Compound & Theory & Characteristic Debye temperature Θ [K] \\
\hline
vulcanite CuTe & PBE0 & 146 \\